Simulation summary

compound, space group, system, theory, remark, result
In7P6Sb, R3m, "neutral Sb interstitial, 42-atom cell", r²SCAN+D3(BJ)-ATM, -, calculated energy gap between occupied and unoccupied states 0.000 eV
In15FeSe16, P3m1, -, BEEF-vdW, "doubtful: the moment doesn't fit the electron count, so bands are partly filled on this k-mesh", calculated energy gap between occupied and unoccupied states 0.000 eV
Zr₂SnPtSe₈, P3m1, "neutral V_Se (site 8 of 8), 36-atom supercell", MS-PBEl, -, calculated energy gap between occupied and unoccupied states 0.000 eV
K₃Ir₂O₆, R3̄, -, DFT (LDA), -, calculated energy gap between occupied and unoccupied states 0.043 eV
chalcopyrite zinc germanium phosphide, I4̄2d, "As_Zn, 1 of 8 replaced", r²SCAN+rVV10, -, calculated energy gap between occupied and unoccupied states 0.000 eV
IrIn₂BiO₈, Cmmm, -, r²SCAN+D3(BJ), "not the ground state; doubtful: the k-points may have missed a band edge, or a crossing of bands", calculated energy gap between occupied and unoccupied states 0.270 eV
open-framework silicon (Si24), Cmcm, "Ir_Si (site 3 of 3), 1 of 60 replaced", DFT-PBEsol, -, calculated energy gap between occupied and unoccupied states 0.000 eV
KH3Cu2Se2O10, C2/m, -, DFT-HSE06, -, calculated energy gap between occupied and unoccupied states 3.889 eV; largest single-site spin moment (m_max) 0.794 Bohr magnetons
Hg5BiTe6, P1, far pair, DFT-HSE06, -, calculated energy gap between occupied and unoccupied states 0.000 eV
In6GaAs7, R3m, "Ge substituting for As (site 4 of 7), 4.76% Ge", BEEF-vdW, -, calculated energy gap between occupied and unoccupied states 0.000 eV
chalcopyrite cadmium tin arsenide, -, "Co_Sn, 1 of 8 replaced", DFT-HSE06, -, calculated energy gap between occupied and unoccupied states 0.000 eV; total spin moment ms of the cell 1 Bohr magnetons; largest single-site spin moment (m_max) 1.997 Bohr magnetons
Si₈C₇Ge, F4̄3m, "neutral C_Si (4-fold site), 64-atom supercell", DFT (LDA), -, calculated energy gap between occupied and unoccupied states 0.000 eV
Hg₆SSe₅, P1, "P_Se (site 5 of 5), 1 of 10 replaced", BEEF-vdW, -, calculated energy gap between occupied and unoccupied states 0.000 eV
Ca₂NiTe₄O₁₀Cl₂, P1̄, "neutral Clᵢ, 38-atom supercell", MS-B86bl, -, calculated energy gap between occupied and unoccupied states 0.630 eV
Ni₅SiSe₂, -, 2D sheet, HSE12, -, calculated energy gap between occupied and unoccupied states 0.000 eV
ordered In₀.₃₇₅Ga₀.₆₂₅Se, P3m1, "Pb_Ga (site 4 of 5), 1 of 15 replaced", r²SCAN+D3(BJ), -, calculated energy gap between occupied and unoccupied states 0.000 eV